Calculations on CsPbSeF [R-3m] with r2SCAN+rVV10 yield an electric field gradient V_zz at Cs of 3.64 ×10²¹ V/m², a Cs-site field-gradient asymmetry parameter of 0.00, a modulus of the cesium nuclear quadrupole coupling e²Qq/h of 0.302 MHz, a highest zero-field quadrupole resonance frequency of the Cs nuclei of 0.065 MHz, an electric field gradient V_zz at Pb of 14.9 ×10²¹ V/m² and a Pb-site field-gradient asymmetry parameter of 0.00.
Calculations on Pt6In2B [Fm-3m] with r2SCAN yield an electric field gradient V_zz at In of 0.00 ×10²¹ V/m² and an electric field gradient V_zz at B of 0.00 ×10²¹ V/m².
Calculations on PdRuO4 [P21/c] with r2SCAN yield an electric field gradient V_zz at Ru of 12.2 ×10²¹ V/m², a Ru-site field-gradient asymmetry parameter of 0.78, a modulus of the ruthenium nuclear quadrupole coupling e²Qq/h of 136 MHz and a highest zero-field quadrupole resonance frequency of the Ru nuclei of 37.2 MHz.
Calculations on YScPtGa [Amm2] with r2SCAN yield an electric field gradient V_zz at Y of -4.65 ×10²¹ V/m², an Y-site field-gradient asymmetry parameter of 0.12, an electric field gradient V_zz at Sc of 1.22 ×10²¹ V/m², a Sc-site field-gradient asymmetry parameter of 0.09, a modulus of the scandium nuclear quadrupole coupling e²Qq/h of 6.47 MHz and a highest zero-field quadrupole resonance frequency of the Sc nuclei of 1.39 MHz.
Calculations on NaTeBr4 [Cccm] with r2SCAN+rVV10 yield an electric field gradient V_zz at Na of 0.14 ×10²¹ V/m², a Na-site field-gradient asymmetry parameter of 0.38, a modulus of the sodium nuclear quadrupole coupling e²Qq/h of 0.362 MHz, a highest zero-field quadrupole resonance frequency of the Na nuclei of 0.185 MHz, an electric field gradient V_zz at Te of 37.6 ×10²¹ V/m² and a Te-site field-gradient asymmetry parameter of 0.05.
Calculations on InSiSe3 [P-31m] with r2SCAN+rVV10 yield an electric field gradient V_zz at In of -1.72 ×10²¹ V/m², an In-site field-gradient asymmetry parameter of 0.00, a modulus of the indium nuclear quadrupole coupling e²Qq/h of 32.1 MHz, a highest zero-field quadrupole resonance frequency of the In nuclei of 5.35 MHz, an electric field gradient V_zz at Si of -3.52 ×10²¹ V/m² and a Si-site field-gradient asymmetry parameter of 0.00.
With r2SCAN, we obtain for Sc3InCN [P-3m1] an electric field gradient V_zz at In of -28.8 ×10²¹ V/m², an In-site field-gradient asymmetry parameter of 0.00, a modulus of the indium nuclear quadrupole coupling e²Qq/h of 538 MHz, a highest zero-field quadrupole resonance frequency of the In nuclei of 89.7 MHz, an electric field gradient V_zz at C of -0.04 ×10²¹ V/m² and a C-site field-gradient asymmetry parameter of 0.00.
Calculations on ScNbSb [Pnma] with r2SCAN yield an electric field gradient V_zz at Sc of 1.36 ×10²¹ V/m², a Sc-site field-gradient asymmetry parameter of 0.66, a modulus of the scandium nuclear quadrupole coupling e²Qq/h of 7.23 MHz, a highest zero-field quadrupole resonance frequency of the Sc nuclei of 1.48 MHz, an electric field gradient V_zz at Nb of -4.83 ×10²¹ V/m² and a Nb-site field-gradient asymmetry parameter of 0.44.